Computed values

monoclinic O2Zr, O_i-Si_Zr, lowest-energy structure taken separately for each charge by r²SCAN (remark: not checked against measurements) -> Ω_rel at q = 0 0.2 Å3, biaxial strain coefficient of the formation energy, (001) plane, tensile strain positive, charge state q = 0 39 meV/%, ∂E_form/∂ε for [100] uniaxial loading with free lateral relaxation, tensile strain positive, charge 0 -16 meV/%
GaInO4Zn [P2/m], Li_Zn-F_O, cation-ordered structure, lowest-energy configuration for each charge state by DD-r²SCAN (remark: not checked against measurements) -> relaxation volume (charge state +1, electron reservoir at the VBM) 1.8 Å3, Ω_rel for q = +1 with E_F at the conduction-band minimum 5.5 Å3
bixbyite In2O3 [Ia-3], V_In-F_O, lowest-energy structure taken separately for each charge by r²SCAN (remark: not checked against measurements) -> relaxation volume (charge state -2, electron reservoir at the VBM) 5.8 Å3, Ω_rel for q = -2 with E_F at the conduction-band minimum -5.0 Å3, biaxial strain coefficient of the defect formation energy ((001) plane, tensile positive), lowest value over all orientations, charge state -2, Fermi energy at the valence-band edge -74 meV/%, largest (most positive) strain derivative of the formation energy among defect orientations, (001) biaxial tension, charge state -2, Fermi level at the valence band maximum -44 meV/%, strain sensitivity of the defect formation energy under [110] uniaxial tensile stress, signed minimum over orientations (q = -2, Fermi level at VBM) -53 meV/%, strain coefficient of the formation energy (tension positive) for uniaxial loading along [110] with free lateral relaxation, most positive over orientations, charge -2, Fermi level at E_V 17 meV/%
rhombohedral AlLaO3, point defect Mg_Al, lowest-energy structure taken separately for each charge by HSE06 (remark: rough, as the host's stress is far from linear; not checked against measurements) -> relaxation volume (charge state +1, electron reservoir at the VBM) 8.8 Å3, Ω_rel for q = +1 with E_F at the conduction-band minimum 7.3 Å3
zinc-blende AsGa [F-43m], point defect Ge_i, most stable configuration on the diffusion path by GGA-PBEsol (remark: the same calculation in r2SCAN missed its lab check) -> relaxation volume (charge state +2, electron reservoir at the VBM) 23.0 Å3, Ω_rel for q = +2 with E_F at the conduction-band minimum 57.2 Å3
cubic O3Sc2, H_i-V_Sc, lowest-energy structure taken separately for each charge by HSE06 (remark: not checked against measurements) -> Ω_rel at q = 0 5.0 Å3, minimum dE_f/dε over defect orientations for biaxial tensile strain in the (001) plane, charge state 0 -111 meV/%, biaxial strain coefficient of the defect formation energy ((001) plane, tensile positive), highest value over all orientations, charge state 0 7 meV/%, dE_f/dε for uniaxial stress ∥ [110] (ε > 0 in tension, q = 0, min. over orientations) -75 meV/%, strain sensitivity of the defect formation energy under [110] uniaxial tensile stress, signed maximum over orientations (q = 0) 64 meV/%
α-Al2O3 [R-3c], point defect Zn_Al, lowest-energy structure taken separately for each charge by HSEsol (remark: not checked against measurements) -> Ω_rel at q = 0 3.9 Å3
CoSi [P213], Ru on Co's site by r²SCAN -> relaxation volume in a 216-site supercell 6.0 Å3, shortest defect–Si distance 2.34 Å, QTAIM charge of the Ru defect atom -1.22 e
CaF2-type NiSi2, point defect P_Ni by RPBE (remark: not checked against measurements) -> Ω_rel 9.2 Å3, dE_f/dε for biaxial strain in the (001) plane, tension positive -46 meV/%, formation energy change per unit tensile strain under [100] uniaxial stress -13 meV/%
C [Fd-3m], interstitial vanadium, most stable configuration on the diffusion path by r²SCAN (remark: a rival form or path lies close; this method missed its lab check) -> Ω_rel at q = 0 19.1 Å3
Al3Ru2 [I4/mmm], point defect Ni_Ru by r²SCAN -> relaxation volume in a 245-site supercell -2.4 Å3, shortest defect–Al distance 2.52 Å
anatase O2Ti, point defect Sc_Ti, lowest-energy structure taken separately for each charge by r²SCAN (remark: not checked against measurements) -> relaxation volume (charge state -1, electron reservoir at the VBM) 6.1 Å3, Ω_rel for q = -1 with E_F at the conduction-band minimum 6.6 Å3, sensitivity of the defect formation energy to biaxial tensile strain in the (001) plane, charge state -1, electron chemical potential at the VBM -110 meV/%, formation energy strain slope, uniaxial tension ∥ [100], q = -1, E_F − E_VBM = 0 -44 meV/%